BEEF-vdW on rev-vdW-DF2 geometries predicts that an ordered monolayer of the carboxylic acid C8H8O2 (R-COOH → RCOO* + H*, R = benzyl, H* on a surface anion) on clean (1̄11) surface of monoclinic ZrO₂ (remark: not checked against measurements; a small difference, which magnifies errors) has a differential reaction energy per molecule from 2.25 to 4.51 molecules/nm² (negative = favorable) of -1.1 eV. optB88-vdW on rev-vdW-DF2 geometries predicts that an ordered monolayer of the thiol C7H8S (R-SH → RS* + H*, R = benzyl, H* on a surface anion) on bare GaN(10-10) (remark: not checked against measurements; a small difference, which magnifies errors) has a differential reaction energy per molecule from 2.43 to 3.04 molecules/nm² (negative = favorable) of -2.9 eV and a differential reaction energy per molecule from 3.04 to 4.06 molecules/nm² (negative = favorable) of -3.4 eV. optB88-vdW on rev-vdW-DF2 geometries gives an ordered monolayer of the carboxylic acid C7H6O2 (R-COOH → RCOO* + H*, R = phenyl, H* on a surface anion) on bare tetragonal SrTiO3(001), SrO-ended (remark: not checked against measurements; a small difference, which magnifies errors) a differential reaction energy per molecule from 2.20 to 3.30 molecules/nm² (negative = favorable) of -2.4 eV and a differential reaction energy per molecule from 3.30 to 4.95 molecules/nm² (negative = favorable) of -2.1 eV. rev-vdW-DF2 predicts that an ordered monolayer of the thiol C2H6S (R-SH → RS* + ½ H2, R = ethyl) on bare Ir(111) surface (remark: not checked against measurements; a thicker slab probably binds a little more strongly; a small difference, which magnifies errors) has a differential reaction energy per molecule from 3.93 to 4.49 molecules/nm² (negative = favorable) of -1.5 eV and a differential reaction energy per molecule from 4.49 to 5.24 molecules/nm² (negative = favorable) of -1.3 eV. rev-vdW-DF2 gives an ordered monolayer of C6H6O (R-OH → RO* + H*, R = phenyl, H* on a surface anion) on clean (101) facet of anatase-phase TiO₂ (remark: not checked against measurements; a small difference, which magnifies errors) a differential reaction energy per molecule from 2.58 to 3.45 molecules/nm² (negative = favorable) of -1.4 eV and a differential reaction energy per molecule from 3.45 to 5.17 molecules/nm² (negative = favorable) of -0.6 eV.